- Ir7Ni (C2/m), +2.4% biaxial strain in the (100) plane: GGA-PBEsol longest distance from Ir to its first shell of neighbours 2.761 Å, strain normal to the (100) plane -1.329 %
- Ru2IrNi (No. 25): GGA-PBEsol longest distance from Ir to its first shell of neighbours 2.703 Å
- TaMoIrCo5 (Amm2), +3% biaxial strain in the (001) plane: GGA-PBE longest distance from Ir to its first shell of neighbours 2.708 Å, strain normal to the (001) plane -2.048 %
- IrSnO4 (No. 65), biaxially strained by +1% in the (100) plane: GGA-PBE longest distance from Ir to its first shell of neighbours 2.037 Å, strain normal to the (100) plane -0.343 %
- Ti2IrNiSi2 (No. 31): r²SCAN longest distance from Ir to its first shell of neighbours 2.400 Å
- RhIrO4 (Cmmm), +1% biaxial strain in the (100) plane: GGA-PBE longest distance from Ir to its first shell of neighbours 2.015 Å, strain normal to the (100) plane -0.467 %
- Na2IrO3 (C2/m), +1.5% uniaxial strain along [100]: GGA-PBE longest distance from Ir to its first shell of neighbours 2.073 Å, mean transverse strain -0.445 %
- PtIrGe2 (Pmc21), +1.6% biaxial strain in the (001) plane: GGA-PBEsol longest distance from Ir to its first shell of neighbours 3.132 Å, strain normal to the (001) plane -1.136 %
- Mn4Ir3RhSi4 (No. 6), under uniaxial strain of -2.4% in the [010] direction: GGA-PBE longest distance from Ir to its first shell of neighbours 2.450 Å, mean transverse strain 0.951 %
- Ir3Co5 (Fmm2), -2.4% biaxial strain in the (100) plane: GGA-PBEsol longest distance from Ir to its first shell of neighbours 2.649 Å, strain normal to the (100) plane 1.907 %